Calculated properties

With r2SCAN meta-GGA, we obtain for the C-O pair (interstitial C and interstitial O) in Ru [P63/mmc] (96-site supercell) a C–O separation in the most stable configuration found of 4.14 Å.